[GGA-PBEsol] o-ZrO2 (Pca2₁, polar) with 3.12% of O sites vacant and uncompensated, (111) film at -2% biaxial strain, Zr32O62 cell, single domain, axis 1 the long one and 3 along the polarization as counted from fluorite (remark: not checked against measurements): elastic constant C11 = 401 GPa, elastic constant C22 = 368 GPa, elastic constant C33 = 309 GPa, elastic constant C23 = 121 GPa, elastic constant C13 = 128 GPa, elastic constant C12 = 177 GPa
[r²SCAN+rVV10] Gd,Nb-codoped polar orthorhombic HfO2 (Pca2₁) with 12.5% Gd and 12.5% Nb on the cation sites, stress-free, one quasi-random Hf24Gd4Nb4O64 cell, single domain, axis 1 the long one and 3 along the polarization as counted from fluorite (remark: not checked against measurements): elastic constant C11 = 343 GPa, elastic constant C22 = 382 GPa, elastic constant C33 = 360 GPa, elastic constant C23 = 123 GPa, elastic constant C13 = 100 GPa, elastic constant C12 = 134 GPa
[r²SCAN+rVV10] vacancy-compensated Sr-doped Pca2₁ Hf0.5Zr0.5O2, Sr on 3.12% of cation sites and vacancies on 1.56% of O sites, (001) film at +2% biaxial strain, one quasi-random Zr16Hf15SrO63 cell, single domain, axis 1 the long one and 3 along the polarization as counted from fluorite (remark: not checked against measurements): elastic constant C11 = 252 GPa, elastic constant C22 = 352 GPa, elastic constant C33 = 341 GPa, elastic constant C23 = 104 GPa, elastic constant C13 = 72 GPa, elastic constant C12 = 76 GPa
[r²SCAN] yttrium-doped wurtzite GaN (33.3% of cation sites), (0001) film at 0% biaxial strain, one quasi-random Ga32Y16N48 cell, single domain (remark: not checked against measurements): elastic constant C11 = 233 GPa, elastic constant C12 = 125 GPa, elastic constant C13 = 115 GPa, elastic constant C33 = 214 GPa, elastic constant C44 = 63 GPa
[GGA-PBEsol] Ca-Ge co-doped wurtzite AlN with 12.5% Ca and 12.5% Ge on the cation sites, stress-free, one quasi-random Al36Ca6Ge6N48 cell, single domain (remark: not checked against measurements): elastic constant C11 = 303 GPa, elastic constant C12 = 128 GPa, elastic constant C13 = 103 GPa, elastic constant C33 = 289 GPa, elastic constant C44 = 87 GPa
[r²SCAN] lanthanum-doped wurtzite Ga0.75Sc0.25N (16.7% of cation sites), stress-free, one quasi-random Ga28Sc12La8N48 cell, single domain (remark: not checked against measurements): elastic constant C11 = 205 GPa, elastic constant C12 = 120 GPa, elastic constant C13 = 108 GPa, elastic constant C33 = 208 GPa, elastic constant C44 = 55 GPa
[LDA] vacancy-compensated Sc-doped Pca2₁ ZrO2, Sc on 6.25% of cation sites and vacancies on 1.56% of O sites, (111) film at +2% biaxial strain, one quasi-random Zr30Sc2O63 cell, single domain, axis 1 the long one and 3 along the polarization as counted from fluorite (remark: not checked against measurements): elastic constant C11 = 334 GPa, elastic constant C22 = 376 GPa, elastic constant C33 = 378 GPa, elastic constant C23 = 124 GPa, elastic constant C13 = 104 GPa, elastic constant C12 = 131 GPa
[r²SCAN] vacancy-compensated Ba-doped Pca2₁ ZrO2, Ba on 3.12% of cation sites and vacancies on 1.56% of O sites, stress-free, one quasi-random Zr31BaO63 cell, single domain, axis 1 the long one and 3 along the polarization as counted from fluorite (remark: not checked against measurements): elastic constant C11 = 333 GPa, elastic constant C22 = 349 GPa, elastic constant C33 = 356 GPa, elastic constant C23 = 116 GPa, elastic constant C13 = 97 GPa, elastic constant C12 = 123 GPa
[GGA-PBEsol] wurtzite Al0.75Sc0.25N:Si with 6.25% cation-site substitution and 2.08% of cation sites vacant for charge compensation, (0001) film at -2% biaxial strain, one quasi-random Al32Sc12Si3N48 cell, single domain (remark: not checked against measurements): elastic constant C11 = 323 GPa, elastic constant C12 = 159 GPa, elastic constant C13 = 120 GPa, elastic constant C33 = 266 GPa, elastic constant C44 = 80 GPa
[GGA-PBEsol] wurtzite GaN with Lu on 16.7% of the cation sites, (0001) film at +2% biaxial strain, one quasi-random Ga40Lu8N48 cell, single domain (remark: not checked against measurements): elastic constant C11 = 263 GPa, elastic constant C12 = 108 GPa, elastic constant C13 = 101 GPa, elastic constant C33 = 245 GPa, elastic constant C44 = 82 GPa
[GGA-PBEsol] polar orthorhombic (Pca21) Hf0.5Zr0.5O2 with Sc on 6.25% of the cation sites and F on 3.12% of the anion sites, stress-free, one quasi-random Hf15Zr15Sc2O62F2 cell, single domain, axis 1 the long one and 3 along the polarization as counted from fluorite (remark: not checked against measurements): elastic constant C11 = 372 GPa, elastic constant C22 = 378 GPa, elastic constant C33 = 373 GPa, elastic constant C23 = 127 GPa, elastic constant C13 = 112 GPa, elastic constant C12 = 145 GPa
[r²SCAN] AlN (wurtzite), (0001) film at -3% biaxial strain, single domain (remark: not checked against measurements): elastic constant C11 = 468 GPa, elastic constant C12 = 186 GPa, elastic constant C13 = 110 GPa, elastic constant C33 = 473 GPa, elastic constant C44 = 110 GPa
[HSE] wurtzite polymorph of AlN with P substituting for 2.08 of every 100 anions, stress-free, Al48PN47 cell, single domain (remark: not checked against measurements): elastic constant C11 = 396 GPa, elastic constant C12 = 139 GPa, elastic constant C13 = 107 GPa, elastic constant C33 = 372 GPa, elastic constant C44 = 119 GPa
[LDA] Ca-Hf co-doped wurtzite AlN with 4.17% Ca and 4.17% Hf on the cation sites, stress-free, one quasi-random Al44Ca2Hf2N48 cell, single domain (remark: not checked against measurements): elastic constant C11 = 357 GPa, elastic constant C12 = 145 GPa, elastic constant C13 = 121 GPa, elastic constant C33 = 314 GPa, elastic constant C44 = 106 GPa
[r²SCAN] Li-Si co-doped wurtzite AlN with 2.08% Li and 4.17% Si on the cation sites, stress-free, one quasi-random Al45Si2LiN48 cell, single domain (remark: not checked against measurements): elastic constant C11 = 400 GPa, elastic constant C12 = 135 GPa, elastic constant C13 = 103 GPa, elastic constant C33 = 375 GPa, elastic constant C44 = 122 GPa
[r²SCAN] scandium-doped wurtzite GaN (25% of cation sites), (0001) film at -3% biaxial strain, one quasi-random Ga36Sc12N48 cell, single domain (remark: not checked against measurements): elastic constant C11 = 331 GPa, elastic constant C12 = 166 GPa, elastic constant C13 = 129 GPa, elastic constant C33 = 339 GPa, elastic constant C44 = 67 GPa